Calculated properties

[PBEsol] Br6HgRbSc(11-20) surface [P312], slab thickness = 7.1 Å: surface energy = 0.08 J/m2
[MEAM (force field)] CoCr2(101) surface [I4/mmm], slab thickness = 9.4 Å: surface energy = 2.03 J/m2
[WC] Ge2Ir(110) surface [Fm-3m], slab thickness = 16.7 Å (remark: doubtful: it includes the strain energy of another functional's geometry): surface energy = 1.19 J/m2
[r2SCAN+SOC] Br6GeSbTl(11-20) surface [P312], slab thickness = 3.6 Å (remark: doubtful: it includes the strain energy of another functional's geometry): surface energy = 0.12 J/m2